Simulation summary

compound & case & theory & remark & bond strength (BDE, 0 K) [eV] \\
\hline
gas-phase dissociation BBr3(SMe2) → BBr3 + Me2S & - & r2SCAN-D4//ωB97X-D3(BJ) & not checked against measurements & 0.82 \\
gas-phase dissociation GeMeI3 → GeI3 + CH3 & - & ωB97M-V//ωB97X-D3(BJ) & not checked against measurements & 2.98 \\
gas-phase dissociation SiH3(SMe) → SiH3 + SMe & - & CCSD(T)//ωB97X-D3(BJ) & not checked against measurements & 3.56 \\
vapor-phase Te(CF₃)Cl splitting into neutral TeCl and CF₃ fragments & - & B2GP-PLYP-D3(BJ)//ωB97X-D3(BJ) & not checked against measurements & 1.99 \\
the gas-phase dissociation Rh(MeCp) → Rh + MeCp & - & B2GP-PLYP-D3(BJ)//ωB97X-D3(BJ) & not checked against measurements; a ground state's spin is unsure; an atom's spin-orbit lowering may be too small & 3.15 \\
gas-phase dissociation tBuNHNH2 → NHtBu + NH2 & parent molecule: tert-butylhydrazine & r2SCAN-D4//ωB97X-D3(BJ) & not checked against measurements & 2.38 \\
gas-phase dissociation AlMe2(OPh) → AlMe2 + OPh & - & r2SCAN-D4//ωB97X-D3(BJ) & not checked against measurements & 4.12 \\
WHCl₂ → WCl₂ + H (gas phase) & - & r2SCAN-D4//ωB97X-D3(BJ) & not checked against measurements; a ground state's spin is unsure & 2.95 \\